Computed values

| Compound | Space group | Case | Functional | Result |
|---|---|---|---|---|
| IrPtNi2Al4 | I4mm, No. 107 | uniaxial [110] strain of +3%, laterally clamped | HSE12s+SOC | density of electronic states g(E) within roughly 0.2 eV on either side of the Fermi level 0.286 states/eV per atom |
| Hf2W7 | P-3m1 | - | r2SCAN | density of electronic states g(E) within roughly 0.2 eV on either side of the Fermi level 0.697 states/eV per atom |
| Ta2NiPt | Pmm2, No. 25 | under 2 GPa | SOGGA11 | density of electronic states g(E) within roughly 0.2 eV on either side of the Fermi level 0.997 states/eV per atom; average band velocity magnitude at EF 3.107 10⁵ m/s |
| Zr4GaSnC2 | P-6m2, No. 187 | - | SG4 | density of electronic states g(E) within roughly 0.2 eV on either side of the Fermi level 0.300 states/eV per atom |
| V4ZnC2As | P-6m2 | +0.75% uniaxial strain along [11-20] | HSE12s | density of electronic states g(E) within roughly 0.2 eV on either side of the Fermi level 0.403 states/eV per atom; elastic strain energy 0.714 meV/atom; uniaxial stress (tension positive) 2.468 GPa |
| SnC | P-6m2 | - | r2SCAN | density of electronic states g(E) within roughly 0.2 eV on either side of the Fermi level 0.449 states/eV per atom; average band velocity magnitude at EF 8.091 10⁵ m/s; energy relative to the R3m phase 940.9 meV/atom |
| MoCr2Ge | Ama2 | - | r2SCAN | density of electronic states g(E) within roughly 0.2 eV on either side of the Fermi level 0.667 states/eV per atom |
| TiPtTe4 | P2/m, No. 10 | - | vdW-DF-C09 | density of electronic states g(E) within roughly 0.2 eV on either side of the Fermi level 0.601 states/eV per atom |
| NiCu9 | Cm | -1% uniaxial strain along [001] | r2SCAN | density of electronic states g(E) within roughly 0.2 eV on either side of the Fermi level 0.363 states/eV per atom; elastic strain energy 0.446 meV/atom; uniaxial stress (tension positive) -1.236 GPa |
| TaTi5Pt2 | P-4m2, No. 115 | - | r2SCAN | density of electronic states g(E) within roughly 0.2 eV on either side of the Fermi level 0.927 states/eV per atom; Voigt–Reuss–Hill shear modulus 79.36 GPa; polycrystalline Young's modulus (Hill) 207.8 GPa; C11 312.6 GPa; C12 111.5 GPa; C13 114.8 GPa |
| Pb2NbO4 | I4/mmm | - | HSE06 | density of electronic states g(E) within roughly 0.2 eV on either side of the Fermi level 0.360 states/eV per atom |
| ZrNiAuSi2 | I-4m2, No. 119 | lattice fixed to that of ZrNiCuSi2 | HSE06 | density of electronic states g(E) within roughly 0.2 eV on either side of the Fermi level 0.236 states/eV per atom; Voigt–Reuss–Hill shear modulus 90.84 GPa; polycrystalline Young's modulus (Hill) 243.4 GPa; C11 317.0 GPa; C12 196.6 GPa; C13 218.6 GPa |
| diplatinum silicide | P-62m, No. 189 | +4.5% [1-100]/[0001] shear strain | BEEF-vdW | density of electronic states g(E) within roughly 0.2 eV on either side of the Fermi level 0.221 states/eV per atom; elastic strain energy 8.170 meV/atom; shearing stress 3.831 GPa |
| MgRhCuZn | Pmmm | - | AM05 | density of electronic states g(E) within roughly 0.2 eV on either side of the Fermi level 0.278 states/eV per atom; average band velocity magnitude at EF 6.526 10⁵ m/s |
| Pu | Fddd | - | TASK | density of electronic states g(E) within roughly 0.2 eV on either side of the Fermi level 1.916 states/eV per atom; average band velocity magnitude at EF 2.669 10⁵ m/s |
| Mg2Sc6O | Fm-3m, No. 225 | -3% biaxial strain parallel to (110) | r2SCAN | density of electronic states g(E) within roughly 0.2 eV on either side of the Fermi level 0.921 states/eV per atom; elastic strain energy 18.48 meV/atom; mean biaxial stress (tension positive) -4.948 GPa |